Computed values

With GGA-PBE, we obtain for WReSe2Te2 (space group P-6m2, #187) an electronic density of states near the Fermi level (within about 0.2 eV) of 0.473 states/eV per atom. Calculations on Ba2LaSbO6 (space group R-3, #148) (-1% (0001) biaxial strain) with PET-OMat-S (machine-learned potential) (remark: without LO-TO splitting) yield a highest Γ-point phonon frequency of 692 1/cm. Calculations on TaVC2 (space group P4/mmm) with SevenNet-0 (machine-learned potential) yield a second-order elastic constant C44 of 73.76 GPa, a polycrystalline Poisson's ratio ν (Hill average) of 0.354, a longitudinal sound velocity v_l (polycrystalline) of 6.726 km/s, a transverse wave speed c_T in a polycrystalline solid of 3.195 km/s and a Debye temperature from elastic constants of 492.9 K. Calculations on Mg2TlAlCl8 (space group Cmmm, #65) with PET-OMat-S (machine-learned potential) (remark: doubtful: it relaxed to a cell whose proportions differ from the given one's by over 8%) yield a volume per atom of 29.3 A^3/atom.